Simulation summary

When NaCuHgSnSe4 in I-4 (+1.2% biaxial strain in the (110) plane) is calculated with PBEsol, the elastic strain energy is 1.763 meV per atom and the average in-plane stress (tensile positive) is 0.883 GPa.